Simulation summary

compound  system  theory  remark  isotropic ⁶⁹Ga hyperfine interaction A_iso [MHz]  ⁶⁹Ga principal HFCC (smallest in magnitude) [MHz]  gallium-69 principal hyperfine parameter A of intermediate magnitude [MHz]  largest-magnitude ⁶⁹Ga A-tensor principal component [MHz]
InGaZnO4 quenched into the amorphous state at 3 K ps⁻¹  Ga atom (neighbours O at 1.80, 1.83, 1.83 and 1.89 Å; nearest metal Zn at 2.90 Å; 4.4 Å from the defect) at an O vacancy holding two H (charge +1; as H2; the missing O was bonded to 1 In, 1 Ga and 1 Zn; nearest metals In at 2.1 Å, Zn at 2.4 Å, Zn at 2.9 Å, Ga at 3.0 Å and Ga at 3.2 Å)  HSE06 on r2SCAN geometries  not checked against measurements; a learned potential made the glass; it may ionize in a larger cell; this method's Ga and In couplings were 30 to 70% too small in two measured radicals; the isotropic part lacks core polarization; this form is never the stable one in HSE06  115  111  111  124
amorphous Ga-Zn oxide (Ga:Zn = 5:1)  Ga atom (neighbours O at 1.84, 1.86, 1.86 and 1.97 Å; nearest metal Ga at 2.85 Å; 4.83 Å from the defect) at an O vacancy (charge +1; the missing O was bonded to 3 Ga; nearest metals Ga at 1.8 Å, Ga at 2.1 Å, Ga at 2.6 Å, Ga at 3.1 Å and Ga at 3.1 Å)  LAK on r2SCAN geometries  not checked against measurements; a learned potential made the glass; the isotropic part lacks core polarization; this form is never the stable one in HSE06  19.2  17.3  17.9  22.6